Crystal & System & Method & Remark & Molecular ΔE$_{ads}$ (negative for binding) [eV] \\
\hline
bare TiN(100) & bis(ethylcyclopentadienyl)ruthenium adsorbed on a full inhibitor layer of butylamine (bound by BuNH2 → C4H10N* + ½ H2; 5.6 per nm²), 1.78 nm² cell & r²SCAN+rVV10 & not checked against measurements; its electronic state is in doubt & -0.48 \\
amorphous SiO$_{2}$ surface with an OH density of 4.1 nm⁻² & bis(cyclopentadienyl)dimethylhafnium adsorbed on a full inhibitor layer of bis(dimethylamino)dimethylsilane (bound by SiMe2(NMe2)2 + H* → SiC4H12N* + C2H7N; 2.1 per nm²), less one molecule per cell,, A = 1.45 nm² per cell & optB88-vdW//r²SCAN+rVV10 & not checked against measurements; one patch of a glass that a learned potential made; the reference layer relaxed to a lower form; the slab has a lower form & -1.10 \\
Mo(110) (clean surface) & hexafluoroacetylacetone (enol) adsorbed, A = 1.12 nm² per cell & optB88-vdW//r²SCAN+rVV10 & not checked against measurements & -3.20 \\
Ru(0001) (clean surface) & 1,3-diisopropylimidazol-2-ylidene adsorbed, A = 1.01 nm² per cell & r²SCAN+rVV10 & crowded by its periodic images & -3.28 \\
amorphous Si$_{3}$N$_{4}$ surface with 4.3 NH$_{2}$ nm⁻² and 4.3 NH nm⁻² & RuO4 adsorbed on a full inhibitor layer of butanoic acid (bound by nPrCOOH + NH2* → C4H7O2* + NH3; 4.3 per nm²), A = 1.16 nm² per cell & rev-vdW-DF2//r²SCAN+rVV10 & not checked against measurements; one patch of a glass that a learned potential made; the slab has a lower form & -0.45 \\
bare W(110) & methoxo(methyl)bis(methylcyclopentadienyl)hafnium adsorbed on a full inhibitor layer of acetylacetone (enol) (bound by Hacac → C5H7O2* + ½ H2; 2.7 per nm²), less one molecule per cell,, 1.48 nm² cell & r²SCAN+rVV10 & not checked against measurements & -1.73 \\
amorphous TiO2 with 4.1 OH per nm² & tricarbonyl(trimethylenemethane)ruthenium adsorbed on a full inhibitor layer of acetic acid (bound by AcOH + OH* → C2H3O2* + H2O; 4.1 per nm²), 1.46 nm² cell & HSE06-D3(BJ)//r²SCAN+rVV10 & not checked against measurements; one patch of a glass that a learned potential made & -0.90 \\
hydroxylated m-ZrO$_{2}$($\bar{1}$11) with 4.5 × 10¹⁴ bridging OH/cm² & bis(ethylbenzene)molybdenum adsorbed, A = 1.33 nm² per cell & HSE06-D3(BJ)//r²SCAN+rVV10 & not checked against measurements & -1.43 \\
Pt(111) (clean surface) & MoO2Cl2 adsorbed on a full inhibitor layer of trimethoxy(propyl)silane (bound by Si(nPr)(OMe)3 → SiC6H15O3* + ½ H2; 1.8 per nm²), less one molecule per cell,, A = 1.67 nm² per cell & rev-vdW-DF2//r²SCAN+rVV10 & not checked against measurements & -1.50 \\
amorphous Al$_{2}$O$_{3}$ surface with an OH density of 7.2 nm⁻² & GeCl4 adsorbed, A = 1.11 nm² per cell & optB88-vdW//r²SCAN+rVV10 & not checked against measurements; includes a surface proton's move; one patch of a glass that a learned potential made; the slab has a lower form & -0.93 \\
Cu(100) (clean surface) & tetrakis(ethylmethylamido)hafnium adsorbed, A = 1.01 nm² per cell & optB88-vdW//r²SCAN+rVV10 & not checked against measurements; crowded by its periodic images & -1.82 \\
amorphous WO$_{3}$ slab with a surface OH density of 4.1 per nm², modeling the native oxide on tungsten & MoCl5 adsorbed on a full inhibitor layer of butylphosphonic acid (bound by BuPO3H2 + OH* → PC4H10O3* + H2O; 1.4 per nm²), A = 1.46 nm² per cell & rev-vdW-DF2//r²SCAN+rVV10 & not checked against measurements; one patch of a glass that a learned potential made & -0.72 \\
amorphous HfO$_{2}$ surface with an OH density of 6.7 nm⁻² & bis(cyclopentadienyl)dimethylhafnium adsorbed on a full inhibitor layer of trimethoxy(propyl)silane (bound by Si(nPr)(OMe)3 + H* → SiC5H13O2* + CH4O; 2.5 per nm²), less one molecule per cell,, A = 1.19 nm² per cell & rev-vdW-DF2//r²SCAN+rVV10 & not checked against measurements; one patch of a glass that a learned potential made & -0.91 \\
Si(100)-(2×1), with one H on each dimer atom & SiCl4 adsorbed, 1.18 nm² cell & HSE06-D3(BJ)//r²SCAN+rVV10 & not checked against measurements & -0.46 \\
amorphous Ta$_{2}$O$_{5}$ surface with an OH density of 4.7 nm⁻² & bis(ethylcyclopentadienyl)ruthenium adsorbed on a full inhibitor layer of aniline (bound by aniline + OH* → C6H6N* + H2O; 3.9 per nm²), A = 1.27 nm² per cell & optB88-vdW//r²SCAN+rVV10 & not checked against measurements; one patch of a glass that a learned potential made; the slab has a lower form & -0.97 \\
Cu$_{2}$O(100) slab with 5.6 bridge-bonded OH per nm² (native Cu oxide model) & tricarbonyl(trimethylenemethane)ruthenium adsorbed on a full inhibitor layer of acetic acid (bound by AcOH + OH* → C2H3O2* + H2O; 5.6 per nm²), A = 1.43 nm² per cell & HSE06-D3(BJ)//r²SCAN+rVV10 & not checked against measurements & -0.44 \\